formula & space group & case & theory & remark & result \\
\hline
magnesium tin cadmium selenide (Mg2SnCdSe4) & #12 & - & r2SCANh & - & calculated smallest valence-to-conduction band gap at the same k-point 2.299 eV \\
sodium lithium rhodium hydride (Na2LiRhH6) & #164 & - & MACE-MPA-0 (machine-learned potential) & - & ΔH_f -0.4 eV per atom \\
titanium gallium hydride (TiGaH6) & #166 & - & DFT (LDA) & doubtful: it includes the strain energy of another functional's geometry & ΔH_f 0.1 eV per atom \\
C2Cl16Si6 & #2 & P = 1.5 GPa & r2SCAN+D3(BJ) & - & cell volume per atom 22 Å^3/atom \\